First-principles data

PBE+D3(BJ) gives a sheet of InGaSeTe in P3m1 (2-layer) (remark: doubtful) an electron affinity (EA) of 4.24 eV.

HSEsol gives a (100)-oriented Hg₂ZnSeTe₂ surface in Imm2 (6.6-Å-thick slab) an electron affinity (EA) of 4.08 eV.

MACE-MPA-0 (machine-learned potential) predicts that Zr2OsCu in P4/mmm has an atomic volume of 17.7 Å^3/atom.

PBEsol predicts that the (10-10) surface of wurtzite CuCl in P63mc (10.0 Å film) has an ionization potential of 5.47 eV.

LDA predicts that Mn2FeSn in Ama2 has a density of states within about 0.2 eV of the Fermi energy of 0.850 states/eV per atom, a degree of spin polarisation around EF of 29.01 % and a highest spin moment of any atom of 1.666 Bohr magnetons.

PBE gives a neutral As vacancy (site 5 of 5) in Ga5AlPAs5 in Pm (24-atom cell) a mean radial shift ⟨Δr⟩ of the defect's first neighbours (negative if inward) of -0.138 Å and a maximum host-atom displacement of 0.450 Å.

MACE-MPA-0 (machine-learned potential) predicts that InGa3PAs2Sb in Pmm2 has a shear modulus (VRH average) of 28.55 GPa, an isotropic Young's modulus in the Voigt–Reuss–Hill (VRH) scheme of 73.55 GPa, a Γ-point frequency of the computational cell's topmost phonon branch of 324.5 cm⁻¹, an enthalpy of mixing ΔH_mix from the Pmm2 end members In₄PAs₂Sb and Ga₄PAs₂Sb of 1.952 meV/atom, a Poisson's ratio (Hill) of 0.288 and a Vickers hardness (empirical model) of 4.311 GPa.

Experiment gives FeRh (Pm-3m) an ordered moment of 3.3 μB (CsCl type, for Fe, antiferromagnetic state, low temperature, near-equiatomic). LDA predicts that CsCl-type iron rhodium has a density of states within about 0.4 eV of the Fermi energy of 1.288 states/eV per atom, a degree of spin polarisation around EF of -39.94 % and a highest spin moment of any atom of 3.010 Bohr magnetons.

PBEsol gives the Sn_{Si} defect in tetragonal tungsten silicide in I4/mmm (doped with 5.56% tin and biaxially strained by +2% in the (001) plane) a lattice parameter a of 3.266 Å, a lattice parameter c of 7.860 Å, an average distance from the impurity site to the 10 nearest atoms of 2.711 Å and a relative change in volume per atom of 1.158 %.

PBE predicts that the neutral V_{Te} defect (site 4 of 4) in Ge₅STe₄ in Cm (periodic cell with 30 atoms) has a mean radial shift ⟨Δr⟩ of the defect's first neighbours (negative if inward) of -0.124 Å and a maximum host-atom displacement of 0.826 Å.

PBEsol predicts that YSc₂In₂N₅ in Immm has a lattice parameter a of 3.269 Å, a unit-cell edge length b of 4.657 Å, a lattice parameter c of 16.30 Å, a theoretical density of 6.405 g/cc, an average distance from each atom to its closest neighbor of 2.270 Å and a shortest interatomic distance of 2.216 Å.

PBEsol gives the Mg_{Al} defect (next to 3 As and 1 P) in Ga₂AlPAs₂ in Pm (on 1 of 4 sublattice sites) a lattice parameter a of 6.921 Å, a unit-cell edge length b of 3.924 Å, a lattice parameter c of 9.776 Å, an average distance from the impurity site to the 4 nearest atoms of 2.523 Å and a relative change in volume per atom of 1.111 %.

PBEsol gives the neutral V_{Si} defect (site 2 of 2) in GeSi₅N₈ in I4̄ (periodic cell with 28 atoms) a mean radial shift ⟨Δr⟩ of the defect's first neighbours (negative if inward) of 0.182 Å and a maximum host-atom displacement of 0.227 Å.

PBEsol gives GeSi₈C₃ in P3m1 a lattice parameter a of 3.383 Å and a lattice parameter c of 17.82 Å.

PET-OMat-S (machine-learned potential) gives ZnSnBi₂ in R3m an E_form of 0.11 eV atom⁻¹.

As measured, TiSi2 (Fddd) has a work function of 4.1 eV. PBE predicts that the (100) surface of C54 TiSi2 in Fddd (6.0 Å film) has an E_vac − EF of 3.99 eV.